First-principles data

LaAgHf2O6 [P4/mmm], on the lattice of LaAgTi2O6; PBEsol; calculated E_gap: 1.73 eV
rhombohedral lithium nitrate [R-3c], +1% uniaxial strain along [11-20], other dimensions held; PBEsol; average distance from each atom to its closest neighbor: 1.435 angstrom; shortest center-to-vertex distance in the Li coordination polyhedron: 2.131 angstrom; longest center-to-vertex distance in the Li coordination polyhedron: 2.153 angstrom
rhombohedral In2PAs [R3m]; SevenNet-l3i5 (machine-learned potential); volume per atom: 28.0 Å³/atom
Ti6AlSiC4 [P-6m2]; PBEsol; DOS near E_F (about ±0.4 eV): 0.305 states/eV per atom